We ran DFT-r2SCAN on Cu2Co2Cl6IBr (P1) (remark: doubtful: it includes the strain energy of another functional's geometry) and found that its enthalpy of mixing ΔH_mix from the P1 end members CuCoCl₃I and CuCoCl₃Br is 0.485 meV atom⁻¹.